Computed values

HSE predicts that the (10-10) Hf<sub>3</sub>Rh<sub>2</sub>NiGa<sub>3</sub> surface [#189] (12.3 Å thick layer) has a density of states within about 0.2 eV of the Fermi level of 0.388 states/eV per atom.
GGA-PBEsol predicts that Na3Ba3As2Bi [P-62m] has a hole mass (harmonic mean over directions) of 0.229 m_e, a shear modulus (Hill average) of 21.70 GPa, a Young's modulus (Hill average) of 52.71 GPa, an elastic constant C11 of 53.23 GPa and an elastic constant C12 of 14.91 GPa.
GGA-PBEsol gives neutral O in an interstitial position in Ga<sub>6</sub>N<sub>2</sub>PAs<sub>3</sub> [#1] (24-atom supercell) a density of states within about 0.4 eV of the Fermi level of 0.080 states/eV per atom.
SevenNet-l3i5 (machine-learned potential) predicts that Ir<sub>3</sub>S<sub>2</sub>Te<sub>4</sub> [#12] has a shear modulus (Hill average) of 23.01 GPa, a Young's modulus (Hill average) of 61.59 GPa, a highest zone-centre vibration of the computed cell of 335.8 cm⁻¹, a Poisson's ratio (Hill average) of 0.338, a longitudinal speed of sound in a polycrystal of 3.150 km/s and a transverse speed of sound in a polycrystal of 1.557 km/s.